We ran PBEsol on Sc2Ni in Fd-3m (compare: structure) and found that its DFT energy gap at the PBEsol level is 0.00 eV. In experiments on it, the band gap is 0 eV (fcc, a metal, no gap).
We ran PBEsol on Hf2MnIr in Fm-3m (compare: mixture) and found that its DFT energy gap at the PBEsol level is 0.00 eV.
We ran PBEsol on Sc9Bi5O5 in P4/n (compare: mixture) and found that its DFT energy gap at the PBEsol level is 0.00 eV.
When monoclinic nickel diphosphide (compare: structure) is calculated with PBEsol, the DFT energy gap at the PBEsol level is 0.21 eV. When it is measured, the optical gap is 0.73 eV (300 K, direct).
When CaScS2 in R-3m (compare: mixture) is calculated with PBEsol, the DFT energy gap at the PBEsol level is 0.00 eV.
When Sr7PtSn8O24 in P4mm (compare: mixture) is calculated with PBEsol, the DFT energy gap at the PBEsol level is 0.74 eV.
When MgZrNi3ZnSb3 in Cm (compare: mixture) is calculated with PBEsol, the DFT energy gap at the PBEsol level is 0.00 eV.
We ran PBEsol on hexagonal tantalum diboride (compare: mixture) and found that its DFT energy gap at the PBEsol level is 0.00 eV. Measurements on it find a band gap of 0 eV (metallic, no gap).
When KTi4GeO2Te2 in P4/mmm (compare: mixture) is calculated with PBEsol, the DFT energy gap at the PBEsol level is 0.00 eV.
We ran PBEsol on Ho3Ni6Ge2 in Im-3m (compare: mixture) (remark: 4f levels left out) and found that its DFT energy gap at the PBEsol level is 0.00 eV.
When niobia (Nb2O5) in Pnma (compare: structure) is calculated with PBEsol, the DFT energy gap at the PBEsol level is 2.43 eV. Experimentally, Nb2O5 (phase not stated) has a band gap of 3.4 eV (approximate).
When Ir10Au22Be15 in P2/m (compare: mixture) is calculated with PBEsol, the DFT energy gap at the PBEsol level is 0.00 eV.
We ran PBEsol on LaCo3Ni2 in P6/mmm (compare: mixture) and found that its DFT energy gap at the PBEsol level is 0.00 eV.